Calculated properties

Q: What does DFT (r2SCAN) give for interstitial H in amorphous In-Zn-O with an In/Zn atomic ratio of 1/5 (charge state +1, H forms a hydroxyl on an O with three Zn neighbours (1.94, 2.03, 2.26 Å), nearest other O 1.76 Å from H) (remark: a learned potential made the glass; this method's wavenumbers just missed their lab check)?
A: The harmonic O–H stretch wavenumber is 3345 cm-1, the d(O–H) is 0.983 Å and the q_Bader(H) is 0.60 e.

Task: estimate the PBE0-D3(BJ)//ωB97X-D3(BJ) result for dissociative electron attachment to gas-phase AlFI yielding AlI⁻ + F (remark: not checked against measurements).
Answer: thermodynamic threshold (T = 0 K) 4.08 eV

Task: estimate the r2SCAN+rVV10 result for the reaction Ru(EtCp)2 → C14H17Ru* + H* (by C-H scission; Ru(EtCp)2 = bis(ethylcyclopentadienyl)ruthenium) at a full inhibitor layer of benzaldehyde (bound by benzaldehyde → C7H5O* + ½ H2; 2.5 per nm²), less one molecule per cell, on bare ruthenium(0001) (1.57 nm² of surface per supercell).
Answer: net Bader charge of the reacting C atom at the TS -0.29 e and net Bader charge of the reacting H atom at the TS 0.01 e

Q: What does DFT (r2SCAN) give for the Se_Si defect in β-moly disilicide (remark: may be far off, from a poor partition)?
A: The QTAIM charge of the Se atom with the defect in the +2 charge state is -0.67 e, the QTAIM charge of the Se atom with the defect in the +1 charge state is -0.62 e and the QTAIM charge of the Se atom with the defect in the 0 charge state is -0.57 e.